1. otherwise clean Si(001)-2×1, band of the antisymmetric Ge-Si stretch of SiH bonded to two Ge and Si (mixed with the motion of the slab's own bonds; one mode per cell) at the reacting site after the step SiH2* → SiH* + H* (bridging neighbouring atoms of two dimers in one row (Ge and Ge)), 2.4 nm² cell: GGA-PBEsol (remark: not checked against measurements; the product may have lower forms) infrared band strength per cell for out-of-plane polarisation 0.1 km/mol
2. cyclo[CH(SiCl<sub>2</sub>)CHCHCHCH](ads) → Cp(ads) + SiCl<sub>2</sub>(ads) on C54-TiSi<sub>2</sub>(131) with Si/Ti termination (a < b < c setting): r2SCAN+rVV10//rev-vdW-DF2 (remark: the same calculation in rev-vdW-DF2 missed its lab check) forward activation barrier from the adsorbed reactant 0.84 eV
3. bare W(110), N atom (bonded to 2 C and Hf, and to W of the surface; one of 3 alike) of intact adsorbed Hf(NEtMe)4, coverage 0.67 per nm²: PBEsol ΔSCF on r2SCAN+rVV10 geometries (remark: its lab check passed, but had no case like this) N 1s binding energy (referenced to the Fermi level, calibrated to one measured line) 398.80 eV
4. GaAs (F-43m) with Y on 1.56% of the Ga sites (3.4×10²⁰ cm⁻³), periodic array of neutral dopants, at the undoped r2SCAN lattice: r²SCAN (remark: not checked against measurements) calculated bandgap variation arising from impurity-induced lattice strain alone -0.060 eV
5. product complex of the gas-phase reaction Ru(C2H5)Cp(CO)2 + Si(OH)3(Si(OH)3) → Ru(Si(OH)3)Cp(CO)2 + Si(OH)3(CH2CH3), singlet; second reactant: a molecular model of an oxygen vacancy, which is an Si-Si bond; surface modeled: silica: ωB97M-V//ωB97X-D3(BJ) (remark: not checked against measurements) enthalpy relative to the separated reactants at 298 K -215.3 kJ mol⁻¹
6. the reaction Si3H8* → SiH3SiH2SiH2* + H* on Ni/Si-terminated NiSi(010) (axes b < a < c): harmonic transition-state theory on optB88-vdW//rev-vdW-DF2 (remark: the same calculation in rev-vdW-DF2 missed its lab check on barriers; an adsorbate has partly split; the barrier may be too low, as DFT didn't follow the whole path) lg(k<sub>rev</sub>/s⁻¹) at 300 °C, site-normalised, unit coverages 4.2
7. interstitial O near the SiO<sub>2</sub>/4H-SiC interfaces on both polar faces (model 3), 4.6 Å into the 4H-SiC from interface 1, the Si face, (0001), of 4H-SiC against SiO2, bonded to 1 C + 1 Si at charge 0, bonded to 3 Si at charge -2, Fermi level at the VBM of 4H-SiC, against O2 molecules: HSE (remark: one site in one model; not checked against measurements) formation energy for a defect charge of 0 0.75 eV, formation energy for a defect charge of -1 4.21 eV, formation energy for a defect charge of -2 6.35 eV
8. Ge(100)-(2×1) with one OH and one H coadsorbed on each dimer in a non-alternating arrangement along the row, surface Ge atom (bonded to H and 2 Ge, and to F of the adsorbate; 1.6 Å below the adsorbate-free surface's top heavy atom) beside reacted F2 (split into 2 × F (on Ge)), adsorbate coverage of 0.78 per nm²: r2SCAN+rVV10 (remark: other products may be lower) interatomic distance between bonded Ge and H atoms 1.54 angstrom, shortest Ge–Ge bond length 2.42 angstrom, d<sub>max</sub>(Ge–Ge) 2.43 angstrom, interatomic distance of the Ge-F bond (substrate to adsorbate) 1.78 angstrom
9. molybdenum (space group Im-3m), cleavage fracture on a (100) plane decorated with Rh_Mo substitutional defects, Rh coverage 2.52 atoms nm⁻² or 1 per 4 primitive 1×1 cells, no net cell charge, cleavage through a 1.58 Å interlayer gap: r²SCAN (remark: r2SCAN probably overstates the clean faces' magnetism) rigid-body separation energy E<sub>sep</sub> at a crack opening of 0.25 Å 0.356 J m⁻², rigid-body separation energy E<sub>sep</sub> at a crack opening of 0.45 Å 0.989 J m⁻², rigid-body separation energy E<sub>sep</sub> at a crack opening of 0.65 Å 1.740 J m⁻², rigid-body separation energy E<sub>sep</sub> at a crack opening of 0.9 Å 2.688 J m⁻², rigid-body separation energy E<sub>sep</sub> at a crack opening of 1.4 Å 4.272 J m⁻², rigid-body separation energy E<sub>sep</sub> at a crack opening of 2.2 Å 5.729 J m⁻²
10. amorphous oxide of In and Ga in the atomic ratio 3:1, 18 Ga atoms, undefected host, quenched structure no. 6: HSE06 on r2SCAN geometries (remark: such values missed their lab check; a learned potential made the glass) all-site mean magnitude of C_Q (eQV_zz/h) for ⁷¹Ga 15.7 MHz, mean absolute ⁷¹Ga quadrupolar coupling constant C_Q over the 10 sites coordinated by 4 O atoms 16.3 MHz, mean absolute ⁷¹Ga quadrupolar coupling constant C_Q over the 6 sites coordinated by 5 O atoms 15.6 MHz
11. H interstitial in 3:1:2 (In:Al:Zn) amorphous In-Al-Zn oxide: HSE (remark: a learned potential made the glass; not checked against measurements; in r2SCAN it would probably ionise first at some sites; a larger cell would probably lower r2SCAN's barrier at most sites) standard deviation over sites of the lowest single-hop barrier, charge -1, from H on metal to a hydroxyl 0.47 eV
12. bare β-Ga2O3(010), reacted HCl (split into Cl (on Ga) and H (on O)), coverage 0.73 per nm²: r2SCAN on r2SCAN+rVV10 geometries (remark: the surface is metastable, as it has a lower form; other products may be lower) adsorption-induced vacuum level shift ΔE<sub>vac</sub> (relative to the surface without adsorbate) 0.18 eV
13. interstitial Cl in amorphous In-Zn-O with an In/Zn atomic ratio of 5/1: HISS (remark: a learned potential made the glass; not checked against measurements; a lower hop is often missed; one hop doesn't show how mobile it is) SD of the lowest hop barrier over sites, Cl hopping at charge -1 0.84 eV
14. α-cristobalite SiO<sub>2</sub>(101) slab with single (Q3) silanols at a coverage of 4.9 nm⁻², surface O atom (bonded to H and Si, and to Mn of the adsorbate; level with the adsorbate-free surface's top heavy atom) beside the adsorbed product of the step O-Mn(EtCp)* + HCOOH → O-Mn(O2CH)* + EtCpH (earlier: Mn(EtCp)2 binds at O-H and loses EtCp as EtCpH), adsorbate coverage of 0.61 per nm²: PBEsol ΔSCF on r2SCAN+rVV10 geometries (remark: its lab check passed, but had no case like this; the product may have lower forms) E<sub>B</sub>(O 1s) (adsorbate-free surface E<sub>vac</sub> = 0, calibrated to one experimental line) 539.08 eV, O 1s core-level shift with respect to the substrate line 1.14 eV
15. SnO<sub>2</sub> in the amorphous state, reaction Sn-O + H2O → Sn-OH + H-O of one molecule with one Sn-O bond, at a single Sn–O bond (length 1.97 Å) picked for a low-lying product, the Sn attacked having 5 O bonded and the O leaving having 2 Sn, angled 142° to the bond, molecule beside it, pre-reaction: r2SCAN+rVV10 (remark: a learned potential made the glass; other bonds change too) leaving-group distance d(Sn–O_lg) at the attacked Sn 1.97 angstrom, Sn(attacked)–O(molecule) distance 2.45 angstrom, distance d(O–H) between the molecule's O and the H being transferred 0.99 angstrom, separation between the departing oxygen and the hydrogen being transferred 2.75 angstrom
16. Al(111) with 8.2 H per nm² on its terrace, etch step *AlH2 + *H → AlH3(g) (the Al is an adatom, and takes H from the terrace), 1.10 nm² cell: r2SCAN+rVV10 (remark: not checked against measurements; includes a rearrangement of the surface) E<sub>rxn</sub> to the adsorbed product state -0.07 eV, desorption energy of the gaseous reaction product 0.77 eV
17. A-type lanthana, V<sub>O</sub>-Ge<sub>La</sub> pair, charge 0, spin 1/2, on the O site with 4 La at a mean 2.39 Å, about Cs symmetry, nucleus: O with 5 La at 2.40 to 2.85 Å, 3.19 Å from the atom with the most spin: r2SCAN on HSE06 geometries (remark: this charge is never the stable one; in a test radical the isotropic part was over 25% off the all-electron value) isotropic hyperfine parameter a for ¹⁷O -16.1 MHz, anisotropic ¹⁷O hyperfine coupling constant b (A∥ = a + 2b) -3.63 MHz
18. a bilayer of ZrSSe (S-Zr-Se from the bottom) on SnSe2 in AbC CbA stacking, sites lettered from the bottom, anions in capitals, strained to a common lattice: rev-vdW-DF2 (remark: not checked against measurements) electrostatic potential of the top vacuum region relative to the bottom one -131.6 mV
19. α-Al2O3 (space group R-3c), Pt on Al's site, charge 0, spin 1/2, about C1 symmetry, nucleus: Al with 6 O at 1.84 to 1.99 Å, 2.81 Å from the atom with the most spin: HSE (remark: the isotropic part lacks core polarization) ²⁷Al isotropic hyperfine coupling constant -5.68 MHz, ²⁷Al anisotropic hyperfine constant b (A∥ = a + 2b) 0.59 MHz
20. ZB gallium(III) arsenide, H<sub>i</sub>-Mg<sub>Ga</sub> pair, q = -1, S = 1/2, approximate Cs symmetry: DD-PBE0 on HSE06 geometries (remark: this charge is never the stable one; not fully relaxed) sum of As atomic spin populations 0.38 electrons, sum of Ga atomic spin populations 0.39 electrons, sum of H atomic spin populations 0.21 electrons, sum of Mg atomic spin populations 0.03 electrons
21. polar o-phase (Pca21) Hf<sub>0.5</sub>Zr<sub>0.5</sub>O<sub>2</sub> (010) film with 2 layers of metal ions and vacuum on both sides, polarization along the c axis, alternating Hf/Zr layers, bare surfaces: HSE06 on r2SCAN+rVV10 geometries (remark: not checked against measurements; it may have no barrier to the lower form; only metastable; the k-mesh can miss a band edge) E<sub>ea</sub> relative to the bulk conduction-band edge (mean of both sides) 2.31 eV
22. monoclinic HfO2 (space group P21/c), In on Hf's site next to interstitial Li, charge 0, atom: In with 7 O at 2.14 to 2.44 Å and 1 Li at 2.36 Å, part of the defect: r2SCAN ΔSCF (remark: such values missed their lab check, which had only other elements) In 3d binding energy minus that of indium substituting for hafnium in charge state -1 0.33 eV, initial-state component of the In 3d XPS chemical shift, referenced to indium substituting for hafnium in the -1 charge state 0.39 eV, final-state relaxation contribution to the In 3d BE shift (reference: In on the Hf sublattice at charge -1) -0.06 eV
23. GeSe<sub>2</sub> in the amorphous state, one H2 molecule, TS geometry at one supercell's bottleneck, centred 2.21 Å from the nearest atom of the empty host, with a closest H–Se contact of 2.72 Å: r2SCAN+rVV10 (remark: a learned potential made the glass) Bader charge q<sub>mol</sub> of the molecule -0.02 e, internuclear distance of the molecule's bond 0.746 angstrom, Δr<sub>max</sub> of the host atoms 0.77 angstrom, glass strain energy 0.17 eV
24. amorphous oxide of In and Ga in the atomic ratio 1:1, O atom (neighbours Ga at 1.91 Å (which has 5 O), In at 2.08 Å (5 O), In at 2.13 Å (5 O)), defect-free, melt-quenched sample 5, broadened by 1 eV, energy scale aligned to the experimental peak of ZnO: LAK with a full core hole on r2SCAN geometries (remark: not checked against measurements; a learned potential made the glass) absolute height of the 1st of 3 peaks in the oxygen K-edge absorption spectrum 0.73 Mb, σ<sub>abs</sub> at O K-edge peak 2 of 3 0.84 Mb, O K-edge absorption cross section at the 3rd of 3 peaks 0.68 Mb